Calculated properties

formula; system; method; remark; activation energy from the adsorbed state [eV]; energy of the transition state relative to the isolated reactants [eV]; reverse barrier height referenced to the adsorbed products [eV]; overall activation energy with desorption included, taken as the largest climb from any state to a later one [eV]
am-SiO2 with 4.1 F per nm² of surface; ligand transfer F* + HI → I* + HF, which hands I to a top Si atom (originally bonded to 3 O and 1 F), periodic surface cell, 1.45 nm² in area; ωB97M-V//r²SCAN+rVV10 with a CCSD(T) cluster correction; "r2SCAN+rVV10 missed its lab check on barriers; one patch of a glass that a learned potential made; the surface is metastable, as it has a lower form"; 2.29; 1.98; 1.30; 2.29